First-principles data

Crystal; Case; Theory; Remark; Result
amorphous InGaZnO4 quenched at 3 K/ps; "Ga atom (bonded to 4 O; 3.92 Å from the defect) at an O vacancy (charge 0; the missing O was bonded to 1 In, 1 Ga and 1 Zn; nearest metals In at 1.7 Å, Zn at 2.0 Å, Ga at 2.1 Å, Zn at 2.8 Å and Ga at 3.1 Å)"; r²SCAN; "such values missed their lab check; a learned potential made the glass; it may ionize in a larger cell"; "C_Q (e²qQ/h) of ⁷¹Ga -17.1 MHz; electric-field-gradient (EFG) asymmetry η 0.30"
amorphous form of Ga2O3; "Ga atom (bonded to 5 O; 3.87 Å from the defect) at an O vacancy (charge 0; the missing O was bonded to 3 Ga; nearest metals Ga at 1.7 Å, Ga at 1.9 Å, Ga at 3.1 Å, Ga at 3.2 Å and Ga at 3.7 Å)"; HSE06 on r2SCAN geometries; "such values missed their lab check; a learned potential made the glass; includes a lasting rearrangement of the glass"; C_Q (e²qQ/h) of ⁷¹Ga -20.8 MHz